Computed values

With PBE0-D3(BJ)//ωB97X-D3(BJ), we obtain for the gas-phase dissociative electron attachment e⁻ + GeMe3(Me-amd) → GeMe3⁻ + Me-amd (Me-amd: N,N'-dimethylacetamidinato) (remark: not checked against measurements) a thermochemical threshold energy at 0 K of 2.14 eV.
Calculations on C segregant at the N-terminated Rh(111)/TiN(111) coincidence interface (1 solute per 1.00 nm², 16:13 surface unit cell match, twist angle 13.9°, TiN strain -0.4% and -0.4%) with r²SCAN (remark: this method missed its lab check; an idealized interface, with no sites tried inside the TiN; the host has moments that may be an artifact) yield a Rice-Wang change in the work of separation per solute atom (negative if embrittling) (solute on the Rh fracture surface) of -0.66 eV and a change in the work of separation per area (solute on the Rh fracture surface) of -0.11 J/m².
Calculations on gaseous IrCp(PMe3)⁺ (doublet, cation of: (cyclopentadienyl)(trimethylphosphine)iridium) with ωB97X-D3(BJ) yield a Hirshfeld charge on the Ir atom of 0.21 e, a Hirshfeld charge on the cyclopentadienyl ligand of 0.32 e, a Hirshfeld charge on the trimethylphosphine ligand of 0.47 e, a Hirshfeld spin population on the Ir atom of 0.67, a Hirshfeld spin population on the cyclopentadienyl ligand of 0.25 and a Hirshfeld spin population on the trimethylphosphine ligand of 0.08.
Calculations on Ga_Si in zinc-blende Si₀.₅Ge₀.₅ (an ordered alloy, charge -1, atom: Si with 4 Ge at 2.39 to 2.41 Å, 3.9 Å from the defect) with PBEsol ΔSCF on r2SCAN geometries (remark: such values missed their lab check; one k-point can split like atoms by about 0.3 eV; the frozen core may make Si's shifts 10 to 20% too large) yield a core-level Si 2p binding-energy shift (relative to the perfect crystal) of -0.28 eV.
With r2SCAN + Boltzmann transport with a constant mean free path, we obtain for D022 Al₃Ti (space group I4/mmm) (r2SCAN lattice parameters and atomic positions) (remark: not checked against measurements) a transverse orbital magnetoresistance Δρ/ρ (averaged over three axes, with field times mean free path at 100 T nm) of 0.54 %, a transverse orbital magnetoresistance Δρ/ρ (averaged over three axes, with field times mean free path at 1000 T nm) of 22 %, a longitudinal orbital magnetoresistance Δρ/ρ (averaged over three axes, with field times mean free path at 100 T nm) of 0.23 % and a longitudinal orbital magnetoresistance Δρ/ρ (averaged over three axes, with field times mean free path at 1000 T nm) of 8.4 %.
Calculations on Pdᵢ in monoclinic Ga₂O₃ with r2SCAN with HSE06 band edges (remark: a lower state may be missing) yield a zero phonon line (electron capture at charge +2) of 2.12 eV, a relaxation energy (electron capture at charge +2) of 1.67 eV, a mean phonon energy (electron capture at charge +2) of 39 meV, a lower bound on the Huang Rhys factor (electron capture at charge +2) of 42.7 and a classical barrier to nonradiative capture (electron capture at charge +2) of 0.03 eV.
With rev-vdW-DF2, we obtain for CH3O adsorbed on Ir(111) precovered with 7.8 Cl per nm² (1.03 nm² cell) (remark: this method missed its lab check on clean surfaces; the layer rearranges into a higher form than its reference, and a lower one may exist; the search may have missed a lower arrangement of the layer) a formation energy (against CH4(g), H2O(g) and H2(g)) of 1.75 eV and a change in adsorption energy from the clean surface (positive if weaker) of 0.62 eV.
Calculations on monolayer MoS₂ with 5.7 H per nm² adsorbed (surface unit cell of 1.40 nm²) with r2SCAN+rVV10 (remark: this coverage is unstable against its neighbours, or a lower structure was missed) yield a number of broken back bonds in the cell of 0.0.
Calculations on intralayer Hf interstitial in free-standing monolayer 1T-HfSe₂ with dielectric-dependent range-separated hybrid r2SCAN (remark: a further charge may be stable) yield a most stable charge with Fermi level in mid gap of 2 e, a highest stable charge of 2 e and a lowest stable charge of 0.00 e.
With r2SCAN on r2SCAN+rVV10 geometries, we obtain for a C atom (bonded to H, N and C; one of 2 alike) of intact adsorbed pyridine on bare Ge(100) in the p(2×2) buckled-dimer reconstruction (at a coverage of 0.78/nm²) (remark: less sure, as electrons probably drifted into a level that the hole pulls down) a Bader charge of C (with the core hole, counting its charge) of -0.75 e and an adsorbate's gain of Bader electrons with the core hole (which overstates the charge transfer) of 0.57.
Calculations on gaseous NiCl2(C2H4)⁻ (doublet, anion of: dichloro(ethylene)nickel) with ωB97X-D3(BJ) yield a Hirshfeld charge on the Ni atom of 0.05 e, a Hirshfeld charge on each Cl atom of -0.48 e, a Hirshfeld charge on the ethylene ligand of -0.09 e, a Hirshfeld spin population on the Ni atom of 0.98, a Hirshfeld spin population on each Cl atom of 0.04 and a Hirshfeld spin population on the ethylene ligand of -0.05.
With r2SCAN on HSE06 geometries, we obtain for V_N in β-Si₃N₄ (charge -2, spin 1/2, on the N site with 3 Si at a mean 1.74 Å, about Cs symmetry, nucleus: N with 3 Si at 1.73 to 1.74 Å, 3.4 Å from the atom with the most spin, mean of 2 alike) (remark: in a test radical the isotropic part was over 25% off the all-electron value) an isotropic ¹⁴N hyperfine coupling a of 3.05 MHz and an axial ¹⁴N hyperfine coupling b (A∥ = a + 2b) of 0.68 MHz.
With r²SCAN, we obtain for an O atom (neighbours Ga at 1.83 Å (which has 4 O), Zn at 2.03 Å (4 O), In at 2.08 Å (4 O); 2.61 Å from the defect) at interstitial H (charge -1; as H on metal; nearest metals Zn at 1.7 Å, In at 2.1 Å, Zn at 2.9 Å, In at 2.9 Å and Ga at 3.3 Å) in low-density amorphous structure of InGaZnO₄ at 4.75 grams per cubic centimetre (remark: not checked against measurements; a learned potential made the glass; usually not the lowest form at this charge; without the cell's charged background, about 0.2 eV higher per unit of positive charge; with the core hole its sign may differ) an initial-state O 1s binding-energy shift (relative to its element's mean in the defect-free film) of -0.58 eV and an initial-state O 1s binding-energy shift (relative to the same atom without the defect) of -1.12 eV.
With rev-vdW-DF2, we obtain for the reaction CHCCHCC* → CHCCH* + C2* on Mo(110) (remark: not checked against measurements) a reaction energy (each species adsorbed separately) of -0.47 eV.
Calculations on the second transition state in the aqueous cleavage of the Si-N bond of Si(NH2)2-NH in the ring Si(NH2)2NH(SiH2NH) (a cluster model of silicon nitride) by acid hydrolysis with H3O⁺ (3 further explicit waters, etchant at 1 mol/L, associative path; at this point: H transfer) with B3LYP-D4/C-PCM yield a Si-N distance (bond to the leaving group) of 1.852 Å and a magnitude of the imaginary frequency of 516 cm-1.
Calculations on the reaction Ti(CH3CH(CH2)CH3)I3* + H* → TiI3* + CH3CH(CH3)CH3* on Al-terminated γ-TiAl(110) with harmonic transition-state theory on optB88-vdW//rev-vdW-DF2 (remark: the same calculation in rev-vdW-DF2 missed its lab check on barriers; a lower path, on which other bonds change too, may exist) yield a log10 of the forward rate constant in s⁻¹ (200 °C, per site at unit coverages) of -1.8, a log10 of the forward rate constant in s⁻¹ (300 °C, per site at unit coverages) of 1.0, a log10 of the forward rate constant in s⁻¹ (400 °C, per site at unit coverages) of 3.0 and a log10 of the backward rate constant in s⁻¹ (300 °C, per site at unit coverages) of -2.1.
With r²SCAN, we obtain for LaIrSi-type BaPtAs (remark: without dispersion, so weakly bound layers or chains may lie too far apart) a lattice constant a of 6.763 Å. Experiment gives it a = 6.716 Å (SrSi2-type derivative).
Calculations on a freestanding (001)-oriented tetragonal Hf₀.₅Zr₀.₅O₂ (P42/nmc) thin film with a thickness of 6 cation layers (uncapped, strained -3% along both in-plane axes, Hf and Zr each occupying every other cation plane, face indexed on a 3.6 × 3.6 × 5.2 Å lattice) with r2SCAN on r2SCAN+rVV10 geometries (remark: not checked against measurements) yield a surface energy (mean of both faces, relative to the equally strained crystal) of 1.3 J/m², an energy relative to the bulk monoclinic (P21/c) phase without strain of 580.6 meV per cation, an energy of the equally strained crystal that it was cut from relative to the bulk monoclinic (P21/c) phase without strain of 247.9 meV per cation and a magnitude of the difference between its faces' vacuum levels of 0.00 eV.
With DD-PBE0 on HSE06 geometries, we obtain for Al_Si in quartz (SiO₂) (space group P3₂21) (charge 0, spin 1/2, about C1 symmetry, nucleus: Si with 4 O at 1.59 to 1.67 Å, 1.67 Å from the atom with the most spin) (remark: HSE06, which gave the structure, may spread the hole too far; the isotropic part lacks core polarization) an isotropic ²⁹Si hyperfine coupling a of 34.8 MHz and an axial ²⁹Si hyperfine coupling b (A∥ = a + 2b) of -0.84 MHz.
Calculations on a single O atom on a freestanding h-BN monolayer with one N vacancy (the relaxed defect's two sides differ, and one is called the upper) with rev-vdW-DF2 on r2SCAN+rVV10 geometries (remark: r2SCAN+rVV10 missed the one such barrier measured; partly strain, at r2SCAN+rVV10's lattice constant) yield an energy relative to the free atom (at the transition state for passing through) of -9.17 eV, an energy relative to ½ O2 (at the transition state for passing through) of -6.11 eV and an energy relative to an adatom on the pristine sheet (at the transition state for passing through) of -7.23 eV.
With LAK on r2SCAN geometries, we obtain for an O atom (bonded to 2 Ga and 2 Zn; 3.80 Å from the defect) at interstitial H (charge -1; as a hydroxyl; nearest metals Zn at 2.4 Å, Zn at 2.4 Å, Zn at 2.6 Å, Ga at 2.7 Å and Ga at 2.8 Å) in amorphous mixed oxide of indium, gallium and zinc in the atomic proportions 1:3:6 (remark: such values missed their lab check; a learned potential made the glass; metals trap two of the electrons, and in HSE06 such forms are almost never as stable as charge +1; includes a lasting rearrangement of the glass) a quadrupole coupling C_Q of ¹⁷O of 2.80 MHz.
Calculations on a nearest-neighbor Al_Si–P_Si pair in hafnon (HfSiO₄) (charge 0, Cs symmetry, atom: the defect's P, with 4 O as neighbours) with r²SCAN yield a single-atom (Einstein) wavenumber (stiffest axis, with all other atoms held) of 808 cm-1, a single-atom (Einstein) wavenumber (middle axis, with all other atoms held) of 709 cm-1 and a single-atom (Einstein) wavenumber (softest axis, with all other atoms held) of 700 cm-1.
With r²SCAN, we obtain for a free-standing 1.75 nm thick (0001) film of MoP (space group P-6m2) (11 atomic layers, both faces Mo-terminated, with 5.5 F atoms/nm² adsorbed in an ordered layer on the top face, 300 K, current along [11-20]) (remark: not checked against measurements) a ballistic conductance per width (Fermi level shifted by -0.2 eV) of 12.3 G₀/nm, a ballistic conductance per width (Fermi level shifted by -0.1 eV) of 11.1 G₀/nm, a ballistic conductance per width (Fermi level shifted by +0.1 eV) of 12.0 G₀/nm and a ballistic conductance per width (Fermi level shifted by +0.2 eV) of 12.2 G₀/nm.
Calculations on an O atom (neighbours Ga at 1.87 Å (which has 3 O), Ga at 1.95 Å (5 O), In at 2.12 Å (5 O); 2.69 Å from the defect) at interstitial H (charge -1; as H on metal; nearest metals Ga at 1.5 Å, In at 3.0 Å, In at 3.0 Å, Ga at 3.1 Å and Ga at 3.2 Å) in non-crystalline In-Ga oxide of metal composition In:Ga = 1:2 with HSE06 ΔSCF on r2SCAN geometries (remark: not checked against measurements; a learned potential made the glass; usually not the lowest form at this charge; without the cell's charged background, about 0.2 eV higher per unit of positive charge) yield a core-level O 1s binding-energy shift (relative to its element's mean in the defect-free film) of -0.01 eV.